DFT-HSE06 gives an iodine atom occupying a chlorine lattice site (I_Cl) in LuWO4Cl in #2 (1 in 4) a calculated largest energy gap near the Fermi level of 3.611 eV and a calculated E_gap (HOMO-LUMO) of 3.611 eV. DFT-r2SCAN gives Cs6Sn2BiSb5 in #1 a D_calc of 4.779 g/cm^3, a mean distance to the closest neighbouring atom of 3.335 angstrom, a length of lattice vector a of 8.811 angstrom, a b of 8.811 angstrom, a unit cell dimension c of 9.842 angstrom and a Sb–neighbour distance averaged over the 2 closest atoms of 2.916 angstrom. DFT-r2SCAN gives a neutral vacant boron site (Va_B) in TiMoB4 in #191 (24-atom cell) a N(E) within ~0.4 eV of E_F of 0.294 states/eV per atom. DFT (LDA) predicts that a (110) film of Sc2RuIr (about 9 Å thick, with Pt for the outermost Ir) has an electron work function of 4.4 eV. DFT-r2SCAN predicts that a sodium atom occupying a potassium lattice site (Na_K) in elpasolite K2LiAlH6 (1 in 8) has a substitution energy of 0.4 eV. DFT-PBEsol gives the (100) surface of Ir3Se2Te4 in C2/m (9.7 Å film) a surface energy γ of 0.9 J/m^2. PBEsol+DMFT predicts that a neutral F vacancy in RhF3 in Fd-3m (32-atom cell) has a largest screened d-shell local moment in the paramagnetic phase of 0.294 Bohr magnetons and a maximum equal-time d-shell moment of 1.006 Bohr magnetons. DFT-r2SCAN predicts that the Au3Ag7(100) surface in #12 (7.9 Å film) has an electron work function of 4.3 eV. PBEsol+D3 gives a neutral vacant arsenic site (Va_As) (site 4 of 4) in In4Al3As4Sb3 in #44 (28-atom cell) a calculated E_gap (HOMO-LUMO) of 0.000 eV. DFT-PBEsol predicts that RbCl2F in P4/mmm has a volume of 27 Å³/atom. DFT-HSE06 gives a neutral vacant iridium site (Va_Ir) in Ir2RhGa6 in #164 (36-atom cell, from the pure elements) (remark: doubtful: it includes the strain energy of another functional's geometry) a formation energy E_f of 1.4 eV. r2SCAN+rVV10 predicts that N substituting for C (site 3 of 5) in Nb2Si3C5 in P3m1 (1 in 20) has a substitution energy of -2.0 eV. HISS+SOC predicts that the Co2ZrGe2(100) surface in #139 (5.7 Å film) has a calculated energy gap of 0.0 eV. BLYP predicts that the MgO(11-20) surface in #186 (8.1 Å film) has a conduction band minimum below the vacuum level of 2.4 eV. In experiments on MgO (Fm-3m), the electron affinity is 1 eV. r2SCAN+rVV10 gives Ni substituting for Ir in D019 WIr3 in P63/mmc (1 in 18) a substitution energy of 0.6 eV. N12-SX gives CaZrSi2O7 in C2 a calculated largest energy gap near the Fermi level of 6.852 eV and a calculated E_gap (HOMO-LUMO) of 6.852 eV.